Calculated properties

crystal  system  functional  result
aqueous [Cu(NH3)3(OH)]⁺  square planar, doublet  ωB97M-V/SMD//B3LYP-D4 with no outer waters  E_HOMO -9.322 eV; energy of the lowest unoccupied molecular orbital (which may be diffuse) 0.065 eV; ΔG_solv (implicit solvent) -318.6 kJ/mol; molecular dipole moment referenced to the center of mass 10.11 D
aqueous [In(C2H7NO)2(H2O)2]³⁺  distorted octahedral, singlet, ligand bound by 2 alcohol OH and 2 amine N, protonated at coordinated alcohol O ×2; ligand, in any protonation state: ethanolamine  ωB97M-V/SMD//B3LYP-D4 with no outer waters  E_HOMO -11.451 eV; energy of the lowest unoccupied molecular orbital (which may be diffuse) 0.029 eV; ΔG_solv (implicit solvent) -1761.8 kJ/mol; molecular dipole moment referenced to the center of mass 3.39 D
aqueous [Ge(H3SiO4)(OH)3]  tetrahedral, singlet, ligand bound by 1 O, protonated at O ×3; ligand, in any protonation state: silicate  ωB97M-V/SMD//B3LYP-D4 with no outer waters  E_HOMO -11.549 eV; energy of the lowest unoccupied molecular orbital (which may be diffuse) 0.386 eV; ΔG_solv (implicit solvent) -123.8 kJ/mol; dipole magnitude 5.21 D
[GaCl3(OH)]⁻ in aqueous solution  tetrahedral, singlet  ωB97M-V/SMD//B3LYP-D4 with no outer waters  E_HOMO -10.490 eV; energy of the lowest unoccupied molecular orbital (which may be diffuse) 0.449 eV; ΔG_solv (implicit solvent) -202.6 kJ/mol; molecular dipole moment referenced to the center of mass 1.95 D
aqueous [Fe(CH4N2O)(H2O)5]³⁺  octahedral, sextet, ligand bound by 1 carbonyl O; ligand, in any protonation state: urea  ωB97M-V/SMD//B3LYP-D4 with no outer waters  E_HOMO -10.773 eV; energy of the lowest unoccupied molecular orbital (which may be diffuse) -2.420 eV; ΔG_solv (implicit solvent) -1794.3 kJ/mol; molecular dipole moment referenced to the center of mass 7.67 D
[CuF2(H2O)4]⁰(aq)  octahedral, doublet  ωB97M-V/SMD//B3LYP-D4 with no outer waters  E_HOMO -10.465 eV; energy of the lowest unoccupied molecular orbital (which may be diffuse) 0.035 eV; ΔG_solv (implicit solvent) -148.1 kJ/mol; dipole magnitude 4.10 D
aqueous [Cd(H2PO4)(H2O)5]⁺  octahedral, singlet, ligand bound by 1 phosphoryl O, protonated at phosphoryl O ×2; ligand, in any protonation state: phosphate  ωB97M-V/SMD//B3LYP-D4 with no outer waters  E_HOMO -10.800 eV; energy of the lowest unoccupied molecular orbital (which may be diffuse) 0.297 eV; ΔG_solv (implicit solvent) -387.0 kJ/mol; molecular dipole moment referenced to the center of mass 13.94 D
[Pd(C2H3N3)(OH)(H2O)2]⁺ in aqueous solution  square planar, singlet, ligand bound by 1 ring N, protonated at ring N; ligand, in any protonation state: 1,2,4-triazole  ωB97M-V/SMD//B3LYP-D4 with no outer waters  E_HOMO -9.923 eV; energy of the lowest unoccupied molecular orbital (which may be diffuse) 0.158 eV; ΔG_solv (implicit solvent) -299.3 kJ/mol; molecular dipole moment referenced to the center of mass 8.24 D
[Al(SO4)2(H2O)4]⁻ in aqueous solution  octahedral, singlet, ligand bound by 2 sulfuryl O; ligand, in any protonation state: sulfate  ωB97M-V/SMD//B3LYP-D4 with no outer waters  E_HOMO -10.174 eV; energy of the lowest unoccupied molecular orbital (which may be diffuse) 0.537 eV; ΔG_solv (implicit solvent) -448.8 kJ/mol; molecular dipole moment referenced to the center of mass 21.59 D
[CrF2(H2O)4]⁺ in aqueous solution  octahedral, quartet  ωB97M-V/SMD//B3LYP-D4 with no outer waters  E_HOMO -10.930 eV; energy of the lowest unoccupied molecular orbital (which may be diffuse) 0.231 eV; ΔG_solv (implicit solvent) -341.8 kJ/mol; molecular dipole moment referenced to the center of mass 0.11 D
[Sb(OH)5(H2O)]⁰(aq)  octahedral, singlet  ωB97M-V/SMD//B3LYP-D4 with no outer waters  E_HOMO -11.214 eV; energy of the lowest unoccupied molecular orbital (which may be diffuse) 0.077 eV; ΔG_solv (implicit solvent) -135.6 kJ/mol; dipole magnitude 5.34 D
[Cu(SO4)(H2O)3]⁻ in aqueous solution  roughly tetrahedral, singlet, ligand bound by 1 sulfuryl O; ligand, in any protonation state: sulfate  ωB97M-V/SMD//B3LYP-D4 with no outer waters  E_HOMO -8.140 eV; energy of the lowest unoccupied molecular orbital (which may be diffuse) 0.601 eV; ΔG_solv (implicit solvent) -391.8 kJ/mol; molecular dipole moment referenced to the center of mass 19.30 D
[CrCl(H2O)5]²⁺(aq)  octahedral, quartet  ωB97M-V/SMD//B3LYP-D4 with no outer waters  E_HOMO -10.667 eV; energy of the lowest unoccupied molecular orbital (which may be diffuse) -0.612 eV; ΔG_solv (implicit solvent) -977.7 kJ/mol; molecular dipole moment referenced to the center of mass 10.46 D
[BiCl(H2O)7]²⁺(aq)  dodecahedral, singlet  ωB97M-V/SMD//B3LYP-D4 with no outer waters  E_HOMO -10.379 eV; energy of the lowest unoccupied molecular orbital (which may be diffuse) 0.404 eV; ΔG_solv (implicit solvent) -947.1 kJ/mol; molecular dipole moment referenced to the center of mass 10.78 D
[Au(CH4N2S)(H2O)]⁺ in aqueous solution  linear, singlet, ligand bound by 1 S; ligand, in any protonation state: thiourea  ωB97M-V/SMD//B3LYP-D4 with no outer waters  E_HOMO -9.312 eV; energy of the lowest unoccupied molecular orbital (which may be diffuse) 0.464 eV; ΔG_solv (implicit solvent) -272.6 kJ/mol; molecular dipole moment referenced to the center of mass 5.64 D
[Co(NH3)4(OH)(H2O)]²⁺(aq)  octahedral, singlet  ωB97M-V/SMD//B3LYP-D4 with no outer waters  E_HOMO -10.199 eV; energy of the lowest unoccupied molecular orbital (which may be diffuse) 0.321 eV; ΔG_solv (implicit solvent) -917.2 kJ/mol; molecular dipole moment referenced to the center of mass 9.18 D
[Ru(C2H7NO)(H2O)4]³⁺ in aqueous solution  octahedral, doublet, ligand bound by 1 alcohol OH and 1 amine N, protonated at coordinated alcohol O; ligand, in any protonation state: ethanolamine  ωB97M-V/SMD//B3LYP-D4 with no outer waters  E_HOMO -10.601 eV; energy of the lowest unoccupied molecular orbital (which may be diffuse) -1.654 eV; ΔG_solv (implicit solvent) -1884.0 kJ/mol; molecular dipole moment referenced to the center of mass 2.96 D
C10H8N2(aq)  singlet; ligand, in any protonation state: 2,2′-bipyridine  ωB97M-V/SMD//B3LYP-D4 with no outer waters  E_HOMO -8.950 eV; energy of the lowest unoccupied molecular orbital (which may be diffuse) 0.470 eV; ΔG_solv (implicit solvent) -44.4 kJ/mol; dipole magnitude 5.25 D
[Ru(C4H5O4)(OH)(H2O)4]⁺ in aqueous solution  octahedral, doublet, ligand bound by 1 carboxyl O, protonated at carboxyl O; ligand, in any protonation state: succinate  ωB97M-V/SMD//B3LYP-D4 with no outer waters  E_HOMO -9.133 eV; energy of the lowest unoccupied molecular orbital (which may be diffuse) -0.507 eV; ΔG_solv (implicit solvent) -328.3 kJ/mol; molecular dipole moment referenced to the center of mass 8.33 D
aqueous [CoCl3(H2O)3]  octahedral, singlet  ωB97M-V/SMD//B3LYP-D4 with no outer waters  E_HOMO -9.712 eV; energy of the lowest unoccupied molecular orbital (which may be diffuse) -1.100 eV; ΔG_solv (implicit solvent) -111.9 kJ/mol; dipole magnitude 5.49 D
aqueous [Mn(C6H4O2)(H2O)4]  octahedral, sextet, ligand bound by 2 phenolic O; ligand, in any protonation state: catecholate  ωB97M-V/SMD//B3LYP-D4 with no outer waters  E_HOMO -6.934 eV; energy of the lowest unoccupied molecular orbital (which may be diffuse) 0.519 eV; ΔG_solv (implicit solvent) -243.9 kJ/mol; dipole magnitude 19.05 D
[VO2F2]⁻ in aqueous solution  tetrahedral, singlet  ωB97M-V/SMD//B3LYP-D4 with no outer waters  E_HOMO -10.584 eV; energy of the lowest unoccupied molecular orbital (which may be diffuse) 0.366 eV; ΔG_solv (implicit solvent) -233.5 kJ/mol; molecular dipole moment referenced to the center of mass 1.93 D
aqueous [Mn(NH3)6]³⁺  octahedral, quintet  ωB97M-V/SMD//B3LYP-D4 with no outer waters  E_HOMO -9.705 eV; energy of the lowest unoccupied molecular orbital (which may be diffuse) -1.631 eV; ΔG_solv (implicit solvent) -1794.3 kJ/mol; molecular dipole moment referenced to the center of mass 0.16 D
[MoO2F2(H2O)2]⁰(aq)  distorted octahedral, singlet  ωB97M-V/SMD//B3LYP-D4 with no outer waters  E_HOMO -11.383 eV; energy of the lowest unoccupied molecular orbital (which may be diffuse) -0.140 eV; ΔG_solv (implicit solvent) -124.9 kJ/mol; dipole magnitude 11.10 D
[Sc(SO4)(H2O)5]⁺ in aqueous solution  pentagonal bipyramidal, singlet, ligand bound by 2 sulfuryl O; ligand, in any protonation state: sulfate  ωB97M-V/SMD//B3LYP-D4 with no outer waters  E_HOMO -10.399 eV; energy of the lowest unoccupied molecular orbital (which may be diffuse) 0.363 eV; ΔG_solv (implicit solvent) -580.6 kJ/mol; molecular dipole moment referenced to the center of mass 30.63 D
aqueous [Ir(NH3)(H2O)5] complex with a net charge of +4  octahedral, doublet  ωB97M-V/SMD//B3LYP-D4 with no outer waters  E_HOMO -12.695 eV; energy of the lowest unoccupied molecular orbital (which may be diffuse) -4.179 eV; ΔG_solv (implicit solvent) -3480.5 kJ/mol; molecular dipole moment referenced to the center of mass 2.03 D
[MoF(OH)5]²⁻ dianion in the aqueous phase  octahedral, triplet  ωB97M-V/SMD//B3LYP-D4 with no outer waters  E_HOMO -7.385 eV; energy of the lowest unoccupied molecular orbital (which may be diffuse) 0.840 eV; ΔG_solv (implicit solvent) -926.8 kJ/mol; molecular dipole moment referenced to the center of mass 4.87 D
[Fe(C3H2O4)(H2O)4]⁰(aq)  octahedral, quintet, ligand bound by 2 carboxyl O; ligand, in any protonation state: malonate  ωB97M-V/SMD//B3LYP-D4 with no outer waters  E_HOMO -8.297 eV; energy of the lowest unoccupied molecular orbital (which may be diffuse) 0.497 eV; ΔG_solv (implicit solvent) -342.4 kJ/mol; dipole magnitude 26.75 D
[Fe(C2H7O7P2)(OH)(H2O)4]⁺ in aqueous solution  octahedral, sextet, ligand bound by 1 phosphoryl O, protonated at alcohol O and phosphoryl O ×3; ligand, in any protonation state: 1-hydroxyethane-1,1-diphosphonate  ωB97M-V/SMD//B3LYP-D4 with no outer waters  E_HOMO -10.079 eV; energy of the lowest unoccupied molecular orbital (which may be diffuse) -1.464 eV; ΔG_solv (implicit solvent) -488.2 kJ/mol; molecular dipole moment referenced to the center of mass 27.21 D
[Pd(C3H2O4)(H2O)2]⁰(aq)  square planar, singlet, ligand bound by 2 carboxyl O; ligand, in any protonation state: malonate  ωB97M-V/SMD//B3LYP-D4 with no outer waters  E_HOMO -10.059 eV; energy of the lowest unoccupied molecular orbital (which may be diffuse) -0.242 eV; ΔG_solv (implicit solvent) -198.2 kJ/mol; dipole magnitude 19.03 D
[Si(C2O4)2(H2O)2]⁰(aq)  octahedral, singlet, ligand bound by 4 carboxyl O; ligand, in any protonation state: oxalate  ωB97M-V/SMD//B3LYP-D4 with no outer waters  E_HOMO -10.703 eV; energy of the lowest unoccupied molecular orbital (which may be diffuse) 0.249 eV; ΔG_solv (implicit solvent) -245.0 kJ/mol; dipole magnitude 20.31 D
[MoO3(OH)]⁻ in aqueous solution  tetrahedral, singlet  ωB97M-V/SMD//B3LYP-D4 with no outer waters  E_HOMO -10.364 eV; energy of the lowest unoccupied molecular orbital (which may be diffuse) 0.836 eV; ΔG_solv (implicit solvent) -283.3 kJ/mol; molecular dipole moment referenced to the center of mass 4.85 D